Calculated properties

HSE06 run on sapphire (Al2O3), defect pair of a zirconium-on-aluminum substitution and a zirconium-on-aluminum substitution, charge -1, spin 1/2, about Ci symmetry, nucleus: Al with 6 O at 1.85 to 2.00 Å, 2.91 Å from the atom with the most spin, mean of 2 alike (remark: the isotropic part lacks core polarization) finished: isotropic hyperfine parameter a for ²⁷Al = 7.61 MHz, axial part b of the aluminum-27 hyperfine interaction (A∥ = A_iso + 2b) = 0.38 MHz
r2SCAN on HSE06 geometries run on 2H-AlN, defect pair of an yttrium-on-aluminum substitution and a hafnium-on-aluminum substitution, charge 0, spin 1/2, about C1 symmetry, nucleus: Al with 4 N at 1.88 to 1.89 Å, 5.31 Å from the atom with the most spin (remark: the isotropic part lacks core polarization) finished: isotropic hyperfine parameter a for ²⁷Al = 23.4 MHz, axial part b of the aluminum-27 hyperfine interaction (A∥ = A_iso + 2b) = 1.05 MHz